## orthorhombic Zn₂Ag₄Ba₂SiGe [Pmm2], 1/1 superlattice
PET-OMat-S (machine-learned potential) results
remark: doubtful: it relaxed to a cell whose proportions differ from the given one's by over 8%
volume: 24 Å³ per atom